r2SCAN predicts that NiTa2S6 (P42/mnm) has an E_f of -0.84 eV per atom.
PBEsol gives Y2PtCu (P4/mmm) an E_f of -0.71 eV per atom.
mBEEF gives ZnAlAsS (R3m) (remark: doubtful: the cell isn't fully relaxed) an E_f of -0.78 eV per atom.
r2SCAN predicts that GaP (P42/mnm) has an E_f of -0.43 eV per atom. As measured, GaP (sphalerite, F-43m) has a formation enthalpy of -24.8 kcal/mol, or -0.538 eV/atom (298 K, from cell with red phosphorus, emf).
r2SCAN predicts that nickel selenide (Fm-3m) has an E_f of -0.20 eV per atom. When NiSe (phase not stated) is measured, the formation enthalpy is -14.1 kcal/mol (298 K).
HSE06 gives TiNbWAl9 (Fmm2) an E_f of -0.40 eV per atom.
PBEsol gives Al2PSb (C2/m) an E_f of -0.17 eV per atom.
PBEsol gives KAl2F7 (Cmmm) an E_f of -3.31 eV per atom.
optB88-vdW predicts that In4AlAs3Sb2 (R3m) (remark: doubtful: it includes the strain energy of another functional's geometry) has an E_f of -0.18 eV per atom.
PBEsol+D3(BJ)-ATM predicts that K2YScTe4 (P2/m) has an E_f of -1.33 eV per atom.
r2SCAN gives Ge2AlTaO6 (Pmm2) an E_f of -2.24 eV per atom.
TM gives In2AlGaP2Sb2 (Pm) an E_f of -0.11 eV per atom.
PET-OMAD-S (machine-learned potential) gives LuPtSi (Pnma) an E_f of -1.20 eV per atom.
PET-OMat-S+D3(BJ) (machine-learned potential) predicts that AlSBr (P3m1) has an E_f of -1.26 eV per atom.
rVV10 gives ZrSnS3Te (P3m1) an E_f of -0.88 eV per atom.
rev-vdW-DF2 predicts that Li2MgZnAs2 (P-4m2) has an E_f of -0.63 eV per atom.
r2SCAN+D3(BJ) gives CdBePH (P3m1) (remark: doubtful: it includes the strain energy of another functional's geometry) an E_f of 0.03 eV per atom.
PBEsol predicts that Cs2GeP2 (Ibam) has an E_f of -0.42 eV per atom.
MS-B86bl predicts that Zr2TiSe3H3I3 (Cm) (remark: doubtful: it includes the strain energy of another functional's geometry) has an E_f of -0.84 eV per atom.
HSE06 gives CsYIn2Cl6 (R3) an E_f of -1.80 eV per atom.
PBEsol gives Li2AuInCl6 (R3) an E_f of -1.20 eV per atom.
PET-OMat-S (machine-learned potential) gives Ga3AlP3As (Pmm2) an E_f of -0.44 eV per atom.
r2SCAN predicts that Ga4SnBi2Se (I-42m) has an E_f of -0.13 eV per atom.
SevenNet-0+D3(BJ) (machine-learned potential) predicts that AuGaTe2 (P1) has an E_f of -0.19 eV per atom.